{"formula": "Pd₃NiGe₂Si₂", "sg": "Pm", "case": "uniaxially strained by -0.75% along [100]", "xc": "MACE-MPA-0 (machine-learned potential)", "E_strained − E_unstrained [meV per atom]": 0.354, "uniaxial stress (+ tensile, − compressive) [GPa]": -1.008}
{"formula": "cesium titanium trichloride", "sg": "P6₃/mmc", "case": "-0.5% isotropic strain within the (0001) plane", "xc": "PET-OMat-S (machine-learned potential)", "E_strained − E_unstrained [meV per atom]": 0.106, "direction-averaged in-plane stress σip (positive for tension) [GPa]": -0.114}
{"formula": "CdHgS2", "sg": "P3m1", "case": "+0.75% biaxial strain in the (0001) plane", "xc": "GGA-PBEsol", "E_strained − E_unstrained [meV per atom]": 0.721, "direction-averaged in-plane stress σip (positive for tension) [GPa]": 0.717}
{"formula": "WMoO₆", "sg": "P2₁", "case": "-1% isotropic strain within the (001) plane", "xc": "GGA-PBEsol", "E_strained − E_unstrained [meV per atom]": 0.321, "direction-averaged in-plane stress σip (positive for tension) [GPa]": -0.484}
{"formula": "MgZnO₂", "sg": "P3m1", "case": "+3.6% isotropic strain within the (0001) plane", "xc": "rigid-ion Morse (force field)", "remark": "doubtful: it relaxed to a cell whose proportions differ from the given one's by over 8%", "E_strained − E_unstrained [meV per atom]": -13.64, "direction-averaged in-plane stress σip (positive for tension) [GPa]": -8.782}
{"formula": "Ge3Si", "sg": "P3m1", "case": "-1.5% biaxial strain in the (0001) plane", "xc": "GFN1-xTB (tight binding)", "E_strained − E_unstrained [meV per atom]": 5.316, "direction-averaged in-plane stress σip (positive for tension) [GPa]": -2.460}
{"formula": "paraelectric lithium niobate", "case": "(0001) biaxial strain, ε∥ = +3%, ε⊥ = 0", "xc": "WC", "E_strained − E_unstrained [meV per atom]": 18.17, "direction-averaged in-plane stress σip (positive for tension) [GPa]": 8.311}
{"formula": "Ba2TiSnO6", "sg": "Pmm2", "case": "+1.5% biaxial strain in the (001) plane", "xc": "rigid-ion Morse (force field)", "remark": "doubtful", "E_strained − E_unstrained [meV per atom]": 4.702, "direction-averaged in-plane stress σip (positive for tension) [GPa]": 3.643}
{"formula": "TiSiO4", "sg": "Cmmm", "case": "+0.8% biaxial strain in the (010) plane", "xc": "GGA-PBE", "E_strained − E_unstrained [meV per atom]": 2.423, "direction-averaged in-plane stress σip (positive for tension) [GPa]": 5.586}
{"formula": "HfTi3Si4", "sg": "Pm", "case": "-1% biaxial strain in the (001) plane", "xc": "SevenNet-0 (machine-learned potential)", "E_strained − E_unstrained [meV per atom]": 2.000, "direction-averaged in-plane stress σip (positive for tension) [GPa]": -2.057}
{"formula": "wurtzite GaAs", "sg": "P63mc", "case": "+3.6% uniaxial strain along [11-20], other dimensions held", "xc": "PET-OMAD-S (machine-learned potential)", "E_strained − E_unstrained [meV per atom]": 10.10, "uniaxial stress (+ tensile, − compressive) [GPa]": 3.807}
{"formula": "In₅Ga₂PAs₆", "sg": "R3m", "case": "+0.75% isotropic strain within the (0001) plane", "xc": "GFN1-xTB (tight binding)", "E_strained − E_unstrained [meV per atom]": 0.826, "direction-averaged in-plane stress σip (positive for tension) [GPa]": 0.680}
{"formula": "Pb₇SeTe₆", "sg": "C2/m", "case": "+1.6% isotropic strain within the (001) plane", "xc": "PET-OMat-S (machine-learned potential)", "E_strained − E_unstrained [meV per atom]": 2.969, "direction-averaged in-plane stress σip (positive for tension) [GPa]": 0.863}
{"formula": "GaBP₂", "sg": "P3m1", "case": "(0001) biaxial strain, ε∥ = +2%, ε⊥ = 0", "xc": "DFT-LDA", "E_strained − E_unstrained [meV per atom]": 10.32, "direction-averaged in-plane stress σip (positive for tension) [GPa]": 5.173}
{"formula": "GeSi₃", "sg": "P3m1", "case": "+2% isotropic strain within the (101̄0) plane", "xc": "GFN1-xTB (tight binding)", "E_strained − E_unstrained [meV per atom]": 8.742, "direction-averaged in-plane stress σip (positive for tension) [GPa]": 3.005}
{"formula": "InGaAlAs₃", "sg": "P3m1", "case": "uniaxially strained by +1.5% along [112̄0], zero transverse strain", "xc": "PBE+D3(BJ)", "E_strained − E_unstrained [meV per atom]": 1.943, "uniaxial stress (+ tensile, − compressive) [GPa]": 1.637}
{"formula": "PbZnO₂", "sg": "P4mm", "case": "uniaxially strained by +1.2% along [110]", "xc": "rVV10", "remark": "doubtful: it includes the strain energy of another functional's geometry", "E_strained − E_unstrained [meV per atom]": -0.913}
{"formula": "FeSe", "case": "sheet, -2% biaxial strain in its plane", "xc": "PET-OMAD-S (machine-learned potential)", "E_strained − E_unstrained [meV per atom]": 8.951, "average in-plane stress σ2D (+ tensile, − compressive) [N/m]": -2.313}
{"formula": "Ti₂Ru₃RhAl₂", "sg": "P4/mmm", "case": "-1% isotropic strain within the (001) plane", "xc": "PET-OMAD-S (machine-learned potential)", "E_strained − E_unstrained [meV per atom]": 3.419, "direction-averaged in-plane stress σip (positive for tension) [GPa]": -4.011}
{"formula": "Sn₂Si₃Ge₅", "sg": "Imm2", "case": "uniaxially strained by +1.5% along [010]", "xc": "r2SCAN meta-GGA", "E_strained − E_unstrained [meV per atom]": 2.034, "uniaxial stress (+ tensile, − compressive) [GPa]": 1.884}
{"formula": "Sc₂AgGeN₄", "sg": "P6̄m2", "case": "+0.75% [0001]/[112̄0] shear strain", "xc": "GGA-PBEsol", "E_strained − E_unstrained [meV per atom]": 0.141, "shear component of the stress tensor [GPa]": 0.488}
{"formula": "ScZnAlO₄", "sg": "R3m", "case": "+1% isotropic strain within the (0001) plane", "xc": "GGA-PBEsol", "E_strained − E_unstrained [meV per atom]": 1.991, "direction-averaged in-plane stress σip (positive for tension) [GPa]": 2.954}
{"formula": "PdCoO₂ delafossite", "case": "uniaxially strained by +2.4% along [112̄0]", "xc": "PET-OMAD-S (machine-learned potential)", "E_strained − E_unstrained [meV per atom]": 4.528, "uniaxial stress (+ tensile, − compressive) [GPa]": 5.926}
{"formula": "Ti3Mo3C4Si2", "sg": "P3m1", "case": "+1.6% biaxial strain in the (0001) plane, other dimensions held", "xc": "PET-OMAD-S (machine-learned potential)", "E_strained − E_unstrained [meV per atom]": 7.915, "direction-averaged in-plane stress σip (positive for tension) [GPa]": 6.544}